Computed values

Within HSE06, orthorhombic PbHg3STe3 in Pmm2 is found to have a calculated VBM–CBM gap of 1.10 eV.
TiTa2C in Cmmm was studied in LDA (remark: doubtful: it includes the strain energy of another functional's geometry), where its E_f equals -0.33 eV/atom.
Within r2SCAN+D3(BJ), trigonal hafnium niobium platinum sulfide HfNbPtS6 in P3m1 (ε_biax = -4.5% in the (0001) plane) is found to have a perpendicular strain ε⊥ along the (0001) normal of 3.132 %.
FeNiAg2 in P4mm (on the lattice of FeNiCu2) was studied in r2SCAN, where its DOS within ~0.2 eV of EF equals 0.495 states/eV per atom, its average band velocity magnitude at EF equals 4.950 10⁵ m/s, its spin polarisation of the electronic states near the Fermi level equals -46.71 % and its maximum local spin moment equals 2.667 μB.